First-principles data

optB86b-vdW on r²SCAN geometries predicts that Co diffusion by exchange with a vacancy in tantalum disilicide (TaSi₂) (P6₂22, #180) (Si-site substitutional–vacancy pair, vacancy also on the Si site) has a magnetic moment of Co in the lowest-energy state of 0.0 Bohr magnetons.